Simulation summary

| Compound | Symmetry | System | Theory | Remark | γ<sub>surf</sub> [J m-2] |
|---|---|---|---|---|---|
| rhombohedral CuFeO<sub>3</sub> | R-3 | (2-1-13) surface plane | r²SCAN+U | perhaps lowered by a distortion | 1.53 |